Calculated properties

Q: What does HSEsol give for ordered Sr₂Sb₀.₂₅As₀.₇₅ (Amm2, no. 38)?
A: The alloy formation enthalpy from the I4/mmm parent compounds Sr₂Sb and Sr₂As is 8.685 meV/atom.